DFT results

* RbBaCoH6 (space group F-43m): r2SCAN calculated smallest valence-to-conduction band separation at the same k-point 2.34 eV
* Ba3CaN2F2 (space group Cm): HSE06 calculated smallest valence-to-conduction band separation at the same k-point 2.31 eV
* AcNbO4 (space group I41/a): HSE06 calculated smallest valence-to-conduction band separation at the same k-point 6.07 eV
* Cu2BeGeSe4 (space group I-4): HSE06 calculated smallest valence-to-conduction band separation at the same k-point 1.45 eV, calculated fundamental gap including spin–orbit effects 1.31 eV